{"compound": "ZrSi2-type hafnium digermanide", "method": "G₀W₀@r2SCAN", "lifetime of electrons at 2 eV by G0W0 [fs]": 15.1, "inelastic mean free path of electrons at 2 eV by G0W0 [nm]": 7.9, "inelastic mean free path of electrons at 5 eV by G0W0 [nm]": 1.4, "lifetime of holes at 2 eV by G0W0 [fs]": 17.8, "inelastic mean free path of holes at 2 eV by G0W0 [nm]": 11.0}
{"compound": "Au3CaGe", "space_group": "P4/nmm", "method": "G₀W₀@r2SCAN", "lifetime of electrons at 2 eV by G0W0 [fs]": 8.9, "inelastic mean free path of electrons at 2 eV by G0W0 [nm]": 6.4, "inelastic mean free path of electrons at 5 eV by G0W0 [nm]": 0.9, "lifetime of holes at 2 eV by G0W0 [fs]": 7.8, "inelastic mean free path of holes at 2 eV by G0W0 [nm]": 4.2}
{"compound": "CdHf", "space_group": "P4/nmm", "method": "G₀W₀@r2SCAN", "lifetime of electrons at 2 eV by G0W0 [fs]": 7.3, "inelastic mean free path of electrons at 2 eV by G0W0 [nm]": 3.8, "inelastic mean free path of electrons at 5 eV by G0W0 [nm]": 0.7, "lifetime of holes at 2 eV by G0W0 [fs]": 4.0, "inelastic mean free path of holes at 2 eV by G0W0 [nm]": 1.9}
{"compound": "Pt3Au", "space_group": "Pm-3m", "method": "G₀W₀@r2SCAN", "lifetime of electrons at 2 eV by G0W0 [fs]": 5.8, "inelastic mean free path of electrons at 2 eV by G0W0 [nm]": 5.8, "inelastic mean free path of electrons at 5 eV by G0W0 [nm]": 3.1, "lifetime of holes at 2 eV by G0W0 [fs]": 2.3, "inelastic mean free path of holes at 2 eV by G0W0 [nm]": 1.1}
{"compound": "Ta3Mg5N8", "space_group": "R-3m", "method": "G₀W₀@r2SCAN", "lifetime of electrons at 2 eV by G0W0 [fs]": 2.5, "inelastic mean free path of electrons at 2 eV by G0W0 [nm]": 0.73, "inelastic mean free path of electrons at 5 eV by G0W0 [nm]": 1.4, "lifetime of holes at 2 eV by G0W0 [fs]": 17.5, "inelastic mean free path of holes at 2 eV by G0W0 [nm]": 3.9}
{"compound": "ZrHf4N4", "space_group": "I4/m", "method": "G₀W₀@r2SCAN", "lifetime of electrons at 2 eV by G0W0 [fs]": 7.2, "inelastic mean free path of electrons at 2 eV by G0W0 [nm]": 4.0, "inelastic mean free path of electrons at 5 eV by G0W0 [nm]": 0.6, "lifetime of holes at 2 eV by G0W0 [fs]": 5.4, "inelastic mean free path of holes at 2 eV by G0W0 [nm]": 2.54}
{"compound": "Mo2RuB2", "space_group": "Pnnm", "method": "G₀W₀@r2SCAN", "lifetime of electrons at 2 eV by G0W0 [fs]": 5.7, "inelastic mean free path of electrons at 2 eV by G0W0 [nm]": 1.4, "inelastic mean free path of electrons at 5 eV by G0W0 [nm]": 0.6, "lifetime of holes at 2 eV by G0W0 [fs]": 8.1, "inelastic mean free path of holes at 2 eV by G0W0 [nm]": 1.7}
{"compound": "Ti2CN", "space_group": "R-3m", "method": "G₀W₀@r2SCAN", "lifetime of electrons at 2 eV by G0W0 [fs]": 6.2, "inelastic mean free path of electrons at 2 eV by G0W0 [nm]": 2.0, "inelastic mean free path of electrons at 5 eV by G0W0 [nm]": 0.6, "lifetime of holes at 2 eV by G0W0 [fs]": 13.3, "inelastic mean free path of holes at 2 eV by G0W0 [nm]": 7.7}
{"compound": "Ti2HfC", "space_group": "C2/m", "system": "start: r²SCAN", "method": "G₀W₀@r2SCAN", "lifetime of electrons at 2 eV by G0W0 [fs]": 3.1, "inelastic mean free path of electrons at 2 eV by G0W0 [nm]": 0.7, "lifetime of holes at 2 eV by G0W0 [fs]": 2.4, "inelastic mean free path of holes at 2 eV by G0W0 [nm]": 0.6, "inelastic mean free path of electrons at 5 eV by G0W0 [nm]": 0.2}
{"compound": "ReSr3N4", "space_group": "Fmm2", "method": "G₀W₀@r2SCAN", "lifetime of electrons at 2 eV by G0W0 [fs]": 1.4, "inelastic mean free path of electrons at 2 eV by G0W0 [nm]": 0.4, "inelastic mean free path of electrons at 5 eV by G0W0 [nm]": 0.3}
{"compound": "PtTa", "space_group": "Pmma", "system": "start: r²SCAN", "method": "G₀W₀@r2SCAN", "lifetime of electrons at 2 eV by G0W0 [fs]": 5.9, "inelastic mean free path of electrons at 2 eV by G0W0 [nm]": 2.8, "lifetime of holes at 2 eV by G0W0 [fs]": 6.7, "inelastic mean free path of holes at 2 eV by G0W0 [nm]": 3.6, "inelastic mean free path of electrons at 5 eV by G0W0 [nm]": 0.9}
{"compound": "Li4YAs2", "space_group": "R-3m", "method": "G₀W₀@r2SCAN", "lifetime of electrons at 2 eV by G0W0 [fs]": 3.4, "inelastic mean free path of electrons at 2 eV by G0W0 [nm]": 1.5, "inelastic mean free path of electrons at 5 eV by G0W0 [nm]": 0.8, "lifetime of holes at 2 eV by G0W0 [fs]": 12.4, "inelastic mean free path of holes at 2 eV by G0W0 [nm]": 5.0}